First-principles data

Compound; Space group; Case; Functional; Result
C14 YMg2; P63/mmc; (21-30) surface; r2SCAN; electron work function 3.43 eV
Ni2SbTe2; P6_3/mmc; -; r2SCAN+rVV10; net spin moment 0.00 Bohr magnetons per atom
Rb2NaInBr6; Fm-3m; -; r2SCAN+rVV10; formation energy from the elements -1.58 eV per atom
Ba3Fe3TaSi2O14; P321; -; r2SCAN+U; mean atomic volume 14.6 Å³ per atom